crystal, symmetry, case, method, remark, result
monoclinic hafnium oxide, No. 14, "W on the Hf site, net magnetization 1 μB (q = +1), 2 μB (q = 0)", DD-r2SCAN, such values missed their lab check, "E_em for electron capture at q = +1 (vertical, if radiative) 1.76 eV; vertical absorption energy for exciting an electron from the defect at charge 0 to the conduction band 3.81 eV"
zinc-blende Si0.5Ge0.5, No. 216, "Ge self-interstitial, ordered compound, not a random alloy, M_tot(q = +2) = 0 μB, M_tot(q = +1) = 1 μB", r2SCAN, one charge is never the lowest (negative U); such energies were too low in their lab check, "E_em for electron capture at q = +2 (vertical, if radiative) 0.20 eV; vertical absorption energy for exciting an electron from the defect at charge +1 to the conduction band 0.30 eV; vertical emission energy for radiative hole capture at charge state +1 0.47 eV; E_opt (vertical), hole photoionization to the valence band from charge +2 0.57 eV"
diamond cubic Si, Fd-3m, "interstitial Fe, net spin 3 μB at charge +1 and 2 μB at charge 0", r2SCAN, this level is far from its measurements; such energies were too low in their lab check, "E_em for electron capture at q = +1 (vertical, if radiative) 0.55 eV; vertical absorption energy for exciting an electron from the defect at charge 0 to the conduction band 0.71 eV; vertical emission energy for radiative hole capture at charge state 0 0.06 eV; E_opt (vertical), hole photoionization to the valence band from charge +1 0.22 eV"
β-Si3N4, P63/m, "Rh on Si's site, net spin 1 μB at charge 0 and 2 μB at charge -1", DD-r2SCAN, such values missed their lab check, "E_em for electron capture at q = 0 (vertical, if radiative) 3.68 eV; vertical absorption energy for exciting an electron from the defect at charge -1 to the conduction band 5.18 eV; vertical emission energy for radiative hole capture at charge state -1 1.77 eV; E_opt (vertical), hole photoionization to the valence band from charge 0 3.27 eV"